Simulation summary

When BaSbTe2F (P4/mmm) is calculated with r2SCAN, the computed E_gap is 0.00 eV.
We ran PET-OMAD-S (machine-learned potential) on Au₂AlGaSe₄ (I4̄, #82) (remark: without LO-TO splitting) and found that its highest optical phonon frequency at Γ is 328 cm-1.